First-principles data

formula	symmetry	case	method	E_f [eV]
MgZnTe2	P-4m2	neutral Mg vacancy, Mg-rich	r²SCAN+rVV10	3.99
Rb4SiS4	P42/nmc	neutral V(Si) defect, under silicon-rich conditions	r²SCAN+rVV10	5.09
Cd4BeTe5	I-4	neutral V(Cd) defect, under cadmium-rich conditions	r²SCAN+rVV10	2.80
CaPtAl2	Cmcm	neutral V(Al) defect, under aluminum-rich conditions	r2SCAN meta-GGA	2.12
InSb2Te4	R-3m	neutral V(In) defect, under indium-rich conditions	r²SCAN+rVV10	0.32
Ba3ZnNb2O9 (barium zinc niobate)	P-3m1	neutral V(O) defect, under oxygen-rich conditions	r2SCAN meta-GGA	5.89
ZnMnSnO4	P4122	neutral V(Mn) defect, under manganese-rich conditions	r²SCAN+U	3.43
Ho3Tl	Pm-3m	neutral V(Tl) defect, under thallium-rich conditions	r2SCAN meta-GGA	3.59
Mo2TcSe3	P21/m	neutral V(Se) defect, under selenium-rich conditions	r2SCAN meta-GGA	2.75
MnPd2	Pnma	neutral V(Mn) defect, under manganese-rich conditions	r2SCAN meta-GGA	2.67
Ca2PtTiO6	P21/c	neutral V(O) defect, under oxygen-rich conditions	r2SCAN meta-GGA	2.77
Th3Pd2Si4	C2/m	neutral V(Th) defect, under thorium-rich conditions	r2SCAN meta-GGA	4.53